Mg$_2$Pd$_5$Te (Pbam, No. 55) | r²SCAN | plasma energy: 3.84 eV | √⟨v_F²⟩: 4.55 ×10⁵ m/s | ρ·λ: 16.4 ×10⁻¹⁶ Ω m² | smallest principal plasma frequency: 3.73 eV | ħω_p (max): 3.91 eV | ρλ along the most favorable axis: 15.5 ×10⁻¹⁶ Ω m²
Zr$_2$AlSi (Pmmn, No. 59) | r²SCAN | plasma energy: 3.48 eV | √⟨v_F²⟩: 4.31 ×10⁵ m/s | ρ·λ: 18.5 ×10⁻¹⁶ Ω m² | smallest principal plasma frequency: 2.80 eV | ħω_p (max): 4.43 eV | ρλ along the most favorable axis: 11.2 ×10⁻¹⁶ Ω m²